Task: estimate the GGA-PBE result for InAl$_{3}$N$_{2}$AsP (No. 6).
Answer: formation energy -0.5 eV atom⁻¹

Q: What does PET-OMat-S (machine-learned potential) give for the NiAs-type CrTe (11-20) surface (No. 194) (6.2 Å film)?
A: The surface energy per unit area is 0.5 J/m².

Q: What does GFN1-xTB (tight binding) give for a neutral S-on-Mo antisite (site 1 of 2) in NbMo2S3Se3 (P3m1) (36-atom cell)?
A: The DOS near E$_{F}$ (about ±0.4 eV) is 0.518 states/eV per atom.

Q: What does DFT-LDA give for Cu5Al (P2/m)?
A: The DOS near E$_{F}$ (about ±0.4 eV) is 0.312 states/eV per atom.

Task: estimate the r2SCAN+SOC result for PbGeSi$_{6}$C$_{6}$Sn$_{2}$ (No. 6).
Answer: calculated bandgap 0.0 eV

Task: estimate the GGA-PBEsol result for the point defect V$_\text{N}$[0] (site 2 of 4) in HfZr$_{5}$N$_{6}$ (No. 10) (24-atom cell).
Answer: DOS near E$_{F}$ (about ±0.4 eV) 0.325 states/eV per atom

Q: What does GGA-PBEsol give for the CsCl-type FeRh (1 1 0) surface (8.4 Å film)?
A: The surface energy per unit area is 2.2 J/m².

Task: estimate the SCAN result for the (11-20) surface of wurtzite CdTe (P63mc) (11.5 Å film) (remark: doubtful: it includes the strain energy of another functional's geometry).
Answer: surface energy per unit area 0.2 J/m²

Task: estimate the GGA-PBEsol result for the hcp Pd (0001) surface (No. 194) (6.8 Å film).
Answer: DOS near E$_{F}$ (about ±0.2 eV) 2.286 states/eV per atom

Q: What does GGA-PBE give for the delafossite AuAlO$_{2}$ (11-20) surface (No. 166) (4.3 Å film)?
A: The electron affinity is 3.8 eV.

Task: estimate the GGA-PBE result for the Ni$_{2}$In$_{3}$ (10-10) surface (No. 164) (11.3 Å film) (remark: doubtful: it includes the strain energy of another functional's geometry).
Answer: surface energy per unit area 1.2 J/m²

Task: estimate the PET-OMAD-S+D3(BJ) (machine-learned potential) result for a two-dimensional crystal of 2H-CdI$_{2}$ (2 layers).
Answer: energy of cleavage 0.4 J/m²

Q: What does r2SCAN+rVV10 give for the TiCoCuAl (1 1 0) surface (No. 99) (5.9 Å film)?
A: The calculated bandgap is 0.0 eV.

Task: estimate the RPBE result for the ZrSSe (1 1 0) surface (No. 74) (5.3 Å film).
Answer: calculated lowest direct bandgap 1.307 eV

Measurements on SnO2 (P42/mnm) find an electron affinity of 4.8 eV.
Task: estimate the PBE+D3 result for the rutile SnO$_{2}$ (1 0 0) surface (No. 136) (4.8 Å film).
Answer: electron affinity 6.7 eV

Q: What does SevenNet-l3i5 (machine-learned potential) give for the point defect V$_\text{O}$[0] (site 4 of 6) in MgSnO$_{2}$ (No. 6) (24-atom cell, from the pure elements) (remark: doubtful: it includes the strain energy of another functional's geometry)?
A: The ΔE$_{f}$ is 5.2 eV.

Task: estimate the r2SCAN meta-GGA result for the point defect V$_\text{Si}$[0] (site 1 of 8) in HfTi$_{2}$NbSi$_{8}$ (No. 6) (24-atom cell, from the pure elements).
Answer: ΔE$_{f}$ 0.3 eV

Q: What does MACE-MPA-0 (machine-learned potential) give for the point defect V$_\text{O}$[0] (next to 3 Ga) in In$_{2}$AlGaO$_{6}$ (No. 187) (30-atom cell, from the pure elements)?
A: The ΔE$_{f}$ is 4.6 eV.

Task: estimate the r2SCAN meta-GGA result for a (010) slab of TiGe$_{2}$ (about 11 Å thick).
Answer: work function Φ 4.7 eV

Q: What does PET-MAD-S 1.6 (machine-learned potential) give for the zinc-blende CdS (1 1 0) surface (No. 216) (10.3 Å film)?
A: The surface energy per unit area is 0.5 J/m².

Experimentally, bulk AlP (F-43m) has a band gap of 2.45 eV (300 K).
Q: What does HSE06 hybrid DFT give for the B3 AlP (1 1 0) surface (11.7 Å film)?
A: The calculated bandgap is 2.0 eV.

Task: estimate the GGA-PBEsol result for Hf$_{3}$Zr$_{3}$Si$_{2}$O$_{16}$ (No. 22) (remark: doubtful).
Answer: reciprocal of the direction-averaged inverse hole effective mass 2.751 m₀

Task: estimate the GGA-PBEsol result for Ga5P2As3 (Imm2).
Answer: polycrystalline longitudinal elastic wave velocity v$_{l}$ 5.318 km/s, v$_{t}$ (polycrystal) 3.107 km/s and θ$_{D}$^el 368.4 K

Q: What does GGA-PBEsol give for the rock-salt ScN (1 1 0) surface (No. 225) (6.3 Å film)?
A: The electron affinity is 2.6 eV.